First-principles data

BaAu2GeSeS3 (#1) / r2SCAN+rVV10 and r2SCAN / maximum e31,f of a clamped film: 0.30 C/m2 / energy harvesting figure of merit in the optimum orientation: 0.76 GPa
As2SO6 (P21212) / r2SCAN+rVV10 and r2SCAN / maximum e31,f of a clamped film: 0.17 C/m2 / energy harvesting figure of merit in the optimum orientation: 0.6 GPa